DFT results

Crystal; System; Theory; Atoms-in-molecules (AIM) charge of one zirconium atom 1.7 Å from the defect's center [e]; Atoms-in-molecules (AIM) charge of one zirconium atom 1.8 Å from the defect's center [e]; Atoms-in-molecules (AIM) charge of one oxygen atom 2.8 Å from the defect's center [e]; Bader charge of one O atom 2.9 Å from the defect center (lower value of the 2 types at that distance) [e]; net Bader charge of one oxygen atom located 2.9 Å from the center of the defect, for the higher-valued of 2 kinds of site there [e]; Bader charge of one Zr atom 2.9 Å from the defect center (lower value of the 2 types at that distance) [e]
m-ZrO2; N–vacancy complex (N_O–V_O), net charge -1, at the O lattice position having 4 Zr atoms 2.15 to 2.27 Å away; r2SCAN; 2.36; 2.39; -1.32; -1.38; -1.30; 2.04